## C in Fd-3m, Mg on C's site, charge 0, spin 1, about C3v symmetry, nucleus: C with 4 C at 1.54 to 1.56 Å, 2.53 Å from the atom with the most spin, mean of 3 alike
HSE06 results
smallest-magnitude principal value of the ¹³C hyperfine tensor: 2.05 MHz
middle principal component of the carbon-13 HFC tensor (ordered by magnitude): 3.64 MHz
principal ¹³C hyperfine coupling constant of largest magnitude: 4.27 MHz
part of the ¹³C hyperfine constant a_iso due to core-electron spin polarization: -0.85 MHz

## 4H-SiC in P63mc, F on C's site next to interstitial F, 4H polytype, charge +1, spin 1/2, on the quasi-cubic site of C, about C1 symmetry, nucleus: C with 4 Si at 1.88 to 1.89 Å, 6.52 Å from the atom with the most spin
HSE06 results
remark: probably depends on the cell's size
smallest-magnitude principal value of the ¹³C hyperfine tensor: 16.5 MHz
middle principal component of the carbon-13 HFC tensor (ordered by magnitude): 16.5 MHz
principal ¹³C hyperfine coupling constant of largest magnitude: 18.8 MHz
part of the ¹³C hyperfine constant a_iso due to core-electron spin polarization: -0.40 MHz